According to a mean-field microkinetic model on RPBE//rev-vdW-DF2 (worse than guessing on published processes), the Ti(CH$_{3}$CH(CH$_{3}$)O)4/AlI$_{3}$/H$_{2}$ thermal ALD sequence for TiAl on the Al-terminated γ-TiAl(110) surface (doses: 10 Pa for 2 s then 100 Pa for 10 s then 100 Pa for 10 s, with 5 s purges) (remark: this model missed its lab check; the model has no sink for the precursor's carbon, so any that stays limits growth; saturation is unsure, as dense layers rebuild the surface; no growth of TiAl; that may be false, as this functional puts deposition too far uphill) has a net Al gain per ALD cycle at a substrate temperature of 100 °C of 0.00 atoms/nm², a net Ti gain per ALD cycle at a substrate temperature of 100 °C of 0.00 atoms/nm², a net Al gain per ALD cycle at a substrate temperature of 200 °C of -0.026 atoms/nm² and a net Ti gain per ALD cycle at a substrate temperature of 200 °C of -0.027 atoms/nm².